Simulation summary

1. Ru$_4$MnV$_5$ (P4/mmm): HSE computed energy gap 0.00 eV
2. BaN$_6$ (010) surface (P2$_1$/m), thickness t = 4.3 Å: HISS computed energy gap 5.27 eV
3. IrGa2 (P-62m): GGA-PBEsol computed energy gap 0.00 eV
4. ordered Hf$_{0.5}$Ti$_{0.5}$Ni$_4$ (P4/m): optB88-vdW computed energy gap 0.00 eV
5. BiSnAu (110) surface (F-43m), thickness t = 4.8 Å: HSE computed energy gap 0.00 eV
6. BaPt (P63/mmc), (11-20) surface, 12.5 Å film: optB86b-vdW computed energy gap 0.00 eV
7. Hg$_2$SiS$_4$ (I-42m): HSE computed energy gap 2.11 eV
8. ordered In$_{0.2}$Ga$_{0.8}$P$_{0.8}$As$_{0.2}$ (Cm): HISS+SOC computed energy gap 2.41 eV